Calculated properties

1. CH3C(CH3)NCH* → CH3C(CH2)NCH* + H* on the Ni/Si-terminated NiSi(010) surface (lattice parameters b < a < c): RPBE//rev-vdW-DF2 (remark: not checked against measurements) ΔE of reaction with adsorbates at infinite separation -0.21 eV
2. (110) MgF2, ligand transfer F* + AlCl(CH3)2 → CH3* + AlFCl(CH3), which hands CH3 to a top Mg atom (originally bonded to 5 F; already with 1 CH3 in place of as many F), 1.58 nm² supercell: HSE06-D3(BJ)//r2SCAN+rVV10 (remark: not checked against measurements; the ligand ends on another atom) reaction energy ΔE = E(separated products) − E(separated reactants) 1.00 eV
3. the reaction CH3NCHCCH2* → CH2CCHNCH2* + H* on Al/Cu-terminated θ-CuAl2(101): RPBE//rev-vdW-DF2 (remark: not checked against measurements) ΔE of reaction with adsorbates at infinite separation 0.86 eV
4. CH3OH* → CH2OH* + H* on EtCp-precovered Ru(10-15) (1.8 EtCp/nm²), supercell area of 1.69 nm²: r2SCAN+rVV10//rev-vdW-DF2 (remark: not checked against measurements) ΔE of reaction with adsorbates at infinite separation -0.53 eV
5. splitting of chemisorbed C2H4 into adsorbed CH2CH and a hydrogen adatom on Al-terminated NiAl(100): optB88-vdW//rev-vdW-DF2 (remark: not checked against measurements) ΔE of reaction with adsorbates at infinite separation 0.10 eV
6. N2H4(ads) → NH2NH(ads) + H(ads) on Rh(111) with 1.3 nm⁻² of preadsorbed hexafluoroacetylacetonate, 1.57 nm² cell, hfac: hexafluoroacetylacetonate: optB88-vdW//rev-vdW-DF2 (remark: not checked against measurements) ΔE of reaction with adsorbates at infinite separation -0.05 eV
7. reaction CHC(O)CHC(CH)O* + O* → CHC(O)CC(CH)O* + OH* on the Ir(100) surface: RPBE//rev-vdW-DF2 (remark: not checked against measurements) ΔE of reaction with adsorbates at infinite separation -0.82 eV
8. reaction Si3H8* → SiH3SiH2SiH2* + H* on Si-terminated IrSi(011) (axes b < a < c) precovered with 4.4 PF3 per nm², supercell area of 1.57 nm²: RPBE//rev-vdW-DF2 (remark: not checked against measurements) ΔE of reaction with adsorbates at infinite separation 0.67 eV